Compound, Space group, System, Method, Remark, Result
Co₉NbTaTi, P4mm, -, DFT (r2SCAN), -, density of states within about 0.4 eV of the Fermi level 1.067 states/eV per atom
InB₇N₈, Pmm2, -, TPSS, -, density of states within about 0.4 eV of the Fermi level 0.043 states/eV per atom
YBCO (YBa2Cu3O7), -, +1% uniaxial strain along [100], DFT (PBEsol), doubtful, density of states within about 0.4 eV of the Fermi level 0.384 states/eV per atom; energy relative to the unstrained cell 0.374 meV/atom
ordered Hf₀.₅Zr₀.₅Se₁.₂₅Te₀.₇₅, Pm, +2.4% isotropic strain within the (100) plane, DFT (r2SCAN), -, density of states within about 0.4 eV of the Fermi level 0.132 states/eV per atom
B₄Ge, R-3m, -, revPBE, doubtful, density of states within about 0.4 eV of the Fermi level 0.043 states/eV per atom
AlBN₂, P3m1, -, DFT (LDA), -, density of states within about 0.4 eV of the Fermi level 0.236 states/eV per atom
Mo₂Ti₂C₃Si, P6₃/mmc, -0.8% isotropic strain within the (0001) plane, DFT (LDA), -, density of states within about 0.4 eV of the Fermi level 0.451 states/eV per atom
Al₂In₄N₅Sb, Cm, -, revTPSS, -, density of states within about 0.4 eV of the Fermi level 0.226 states/eV per atom
monoclinic Nb6C5, C2/m, -1.2% biaxial strain in the (001) plane, AM05, -, density of states within about 0.4 eV of the Fermi level 0.333 states/eV per atom
CuCr2S4, Fd-3m, at 5 GPa, DFT (PBE), -, density of states within about 0.4 eV of the Fermi level 0.393 states/eV per atom; spin polarisation near the Fermi level 81.59 %; largest spin moment on one atom 2.657 μB
Al₂V₃Ti₃C₄, P3m1, at the lattice parameters of Ti₃Nb₃Al₂C₄, DFT (r2SCAN), -, density of states within about 0.4 eV of the Fermi level 0.431 states/eV per atom
Ni₇Hf₄Ge₆, Im-3m, +0.8% [001] uniaxial strain, DFT (LDA), -, density of states within about 0.4 eV of the Fermi level 0.737 states/eV per atom
cadmium(II) selenide, Fm-3m, -, rev-vdW-DF2, doubtful, density of states within about 0.4 eV of the Fermi level 0.192 states/eV per atom
Al₉Ir₂, P2₁/c, "-3.6% strain along the [001] axis, no transverse cell relaxation", DFT (PBE), -, "density of states within about 0.4 eV of the Fermi level 0.213 states/eV per atom; energy relative to the unstrained cell 15.73 meV/atom; uniaxial stress, positive in tension -8.686 GPa"
Ti₁₂BCSi₄, P-62m, +1.6% isotropic strain within the (0001) plane, PBE+rVV10L, -, density of states within about 0.4 eV of the Fermi level 0.640 states/eV per atom
Ni₅Pt₄Fe₃, Pmmm, +2.4% [001] uniaxial strain, DFT (r2SCAN), -, density of states within about 0.4 eV of the Fermi level 0.628 states/eV per atom; spin polarisation near the Fermi level -52.60 %; largest spin moment on one atom 3.355 μB